Q: What does DFT-LDA give for S1 Se1 Sn1 (C2/m)?
A: The V/N is 23.1 Å3/atom.

Task: estimate the DFT (PBEsol) result for SnGe5N8 (Pm).
Answer: V/N 13.0 Å3/atom

Task: estimate the r2SCAN meta-GGA result for Al2 P1 Sb1 (Cm).
Answer: V/N 24.6 Å3/atom

Task: estimate the DFT (PBEsol) result for Pb2HfZrO6 (P4/mmm).
Answer: V/N 14.0 Å3/atom

Task: estimate the DFT-LDA result for zinc-blende SnGe.
Answer: V/N 28.3 Å3/atom

Task: estimate the DFT (PBE) result for Ge1 Na4 O5 S1 Si1 (Cm).
Answer: V/N 15.8 Å3/atom

Task: estimate the PET-OMAD-S (machine-learned potential) result for Ga2 N1 P1 (P3m1).
Answer: V/N 15.5 Å3/atom

Task: estimate the MACE-MPA-0+D3(BJ) (machine-learned potential) result for Sb4Se3Te3 (Pm).
Answer: V/N 30.4 Å3/atom